Simulation summary

| crystal | symmetry | system | functional | remark | result |
|---|---|---|---|---|---|
| FeSi-type RuSi | P213 | -0.75% biaxial strain in the (001) plane | PBEsol | - | E$_{strain}$ 1.457 meV atom⁻¹; direction-averaged in-plane stress σ$_{ip}$ (positive for tension) -2.387 GPa |
| rock-salt cesium chloride | Fm-3m | +2% biaxial strain parallel to (001), zero out-of-plane strain | PET-OMAD-S (machine-learned potential) | - | E$_{strain}$ 3.269 meV atom⁻¹; direction-averaged in-plane stress σ$_{ip}$ (positive for tension) 0.590 GPa |
| PtNi | P3m1 | +1.6% isotropic strain within the (11-20) plane | PET-OMat-S (machine-learned potential) | - | E$_{strain}$ 7.669 meV atom⁻¹; direction-averaged in-plane stress σ$_{ip}$ (positive for tension) 5.619 GPa |
| Cd$_2$AsCl | P3m1 | -3.6% isotropic strain within the (0001) plane | PBE | - | E$_{strain}$ 22.14 meV atom⁻¹; direction-averaged in-plane stress σ$_{ip}$ (positive for tension) -3.119 GPa |
| CoNbTe$_2$ | - | ultrathin sheet, +1% in-plane biaxial strain | MACE-MPA-0 (machine-learned potential) | - | E$_{strain}$ 2.088 meV atom⁻¹; mean in-plane 2D stress (positive = tensile) 1.018 N/m |
| InBP$_2$ | R3m | +2.4% biaxial strain parallel to (0001), zero out-of-plane strain | PET-MAD-S 1.6 (machine-learned potential) | - | E$_{strain}$ 10.98 meV atom⁻¹; direction-averaged in-plane stress σ$_{ip}$ (positive for tension) 3.895 GPa |
| In$_4$AuCo | R-3m | -2.4% isotropic strain within the (10-10) plane | CHGNet 0.3.0 (machine-learned potential) | - | E$_{strain}$ 1.973 meV atom⁻¹; direction-averaged in-plane stress σ$_{ip}$ (positive for tension) -0.566 GPa |
| Fe3CoNi8 | P2/m | +2.25% uniaxial strain along [001] | EAM (force field) | - | E$_{strain}$ 2.303 meV atom⁻¹; uniaxial stress (tension positive) 2.939 GPa |
| zinc silicon nitride | P3m1 | +3.6% biaxial strain parallel to (0001), zero out-of-plane strain | PBE+D3 | - | E$_{strain}$ 33.22 meV atom⁻¹; direction-averaged in-plane stress σ$_{ip}$ (positive for tension) 13.03 GPa |
| GaIn3N4 | Pm | +2% biaxial strain in the (001) plane, other dimensions held | PBE | - | E$_{strain}$ 10.31 meV atom⁻¹; direction-averaged in-plane stress σ$_{ip}$ (positive for tension) 5.478 GPa |
| zirconium molybdate | P-3m1 | -1.5% isotropic strain within the (0001) plane | PET-OMat-S+D3(BJ) (machine-learned potential) | - | E$_{strain}$ 2.514 meV atom⁻¹; direction-averaged in-plane stress σ$_{ip}$ (positive for tension) -1.629 GPa |
| Mo$_3$TiS$_4$Se$_4$ | Pmm2 | +3% biaxial strain parallel to (010), zero out-of-plane strain | rev-vdW-DF2 | - | E$_{strain}$ 22.38 meV atom⁻¹; direction-averaged in-plane stress σ$_{ip}$ (positive for tension) 6.006 GPa |
| GeSi4 | R3m | +2% uniaxial strain along [0001], other dimensions held | Tersoff (force field) | - | E$_{strain}$ 4.614 meV atom⁻¹; uniaxial stress (tension positive) 3.559 GPa |
| GeSiO$_4$ | P6$_3$ | -3% isotropic strain within the (0001) plane | CHGNet 0.3.0+D3(BJ) (machine-learned potential) | - | E$_{strain}$ 6.805 meV atom⁻¹; direction-averaged in-plane stress σ$_{ip}$ (positive for tension) -2.467 GPa |
| GaAlP$_2$ | P-4m2 | -3% isotropic strain within the (001) plane | PET-OMat-S (machine-learned potential) | - | E$_{strain}$ 16.00 meV atom⁻¹; direction-averaged in-plane stress σ$_{ip}$ (positive for tension) -4.238 GPa |
| InAg$_2$Mg | Fm-3m | -4.5% [111] uniaxial strain, lateral dimensions fixed | PBEsol | doubtful | E$_{strain}$ 22.44 meV atom⁻¹ |